A complex of a Sc substitutional on Hf and an O vacancy defect in HfZrO₄ in Pc (on the O site with 2 Hf + 1 Zr neighbours at a mean 2.11 Å, net spin 0 μB at charge +1 and 1 μB at charge 0) was studied in r2SCAN (remark: the host also self-traps holes; such barriers missed their lab check, and real ones can be far lower), where its classical hole trapping barrier from configuration-coordinate potential energy curves, defect charge 0 before capture equals 1.27 eV and its Eb (Marcus), hole capture, q = 0 equals 1.22 eV.
A complex of a Ga substitutional on Si and the H interstitial in 4H-SiC in P6₃mc (on the quasi-cubic site of Si, net spin 1 μB at charge -1 and 0 μB at charge -2) was studied in DD-r2SCAN (remark: one charge is never the lowest (negative U); the pair isn't bound at some charges; such barriers missed their lab check, and real ones can be far lower), where its classical electron-capture energy barrier from the crossing of the configuration-coordinate curves, initial charge -1 equals 0.29 eV, its Eb (Marcus), electron capture, q = -1 equals 0.34 eV and its Eb (Marcus), hole capture, q = -2 equals 0.34 eV.
The N interstitial in monoclinic ZrO₂ (net spin 0 μB at charge +3 and 1 μB at charge +2) was studied in r2SCAN (remark: the host also self-traps holes; such barriers missed their lab check, and real ones can be far lower), where its classical hole trapping barrier from configuration-coordinate potential energy curves, defect charge +2 before capture equals 0.08 eV and its Eb (Marcus), hole capture, q = +2 equals 0.09 eV.
Within HISS, a complex of N on a lattice site and Sn on a lattice site in c-Si (net spin 0 μB at charge +1 and 1 μB at charge 0) (remark: such barriers missed their lab check, and real ones can be far lower) is found to have a classical hole trapping barrier from configuration-coordinate potential energy curves, defect charge 0 before capture of 0.67 eV and an Eb (Marcus), hole capture, q = 0 of 0.23 eV.
Within HSE06, Pt on Sn's site in rutile SnO2 in P42/mnm (net spin 1 μB at charge +1 and 0 μB at charge 0) (remark: such barriers missed their lab check, and real ones can be far lower) is found to have a classical electron-capture energy barrier from the crossing of the configuration-coordinate curves, initial charge +1 of 0.52 eV, an Eb (Marcus), electron capture, q = +1 of 0.64 eV, a classical hole trapping barrier from configuration-coordinate potential energy curves, defect charge 0 before capture of 0.01 eV and an Eb (Marcus), hole capture, q = 0 of 0.00 eV.
Within r2SCAN, a Hg substitutional on Ti in rutile (TiO₂) (net spin 1 μB at charge -1 and 0 μB at charge -2) (remark: one charge is never the lowest (negative U); depends on the cell's size; the host also self-traps holes; such barriers missed their lab check, and real ones can be far lower) is found to have a classical hole trapping barrier from configuration-coordinate potential energy curves, defect charge -2 before capture of 0.06 eV.
A Mg substitutional on Ti in tetragonal SrTiO₃ in I4/mcm (net spin 1 μB at charge -1 and 0 μB at charge -2) was studied in DD-r2SCAN (remark: one charge is never the lowest (negative U); depends on the cell's size; may include a distortion of the host itself; such barriers missed their lab check, and real ones can be far lower), where its classical electron-capture energy barrier from the crossing of the configuration-coordinate curves, initial charge -1 equals 0.84 eV.
Within r2SCAN, a complex of a S substitutional on N and the H interstitial in wurtzite GaN in P6₃mc (net spin 1 μB at charge +1 and 0 μB at charge 0, in a metastable form at charge +1) (remark: one charge is never the lowest (negative U); the pair isn't bound at some charges; such barriers missed their lab check, and real ones can be far lower) is found to have a classical electron-capture energy barrier from the crossing of the configuration-coordinate curves, initial charge +1 of 0.10 eV, an Eb (Marcus), electron capture, q = +1 of 0.20 eV and an Eb (Marcus), hole capture, q = 0 of 0.00 eV.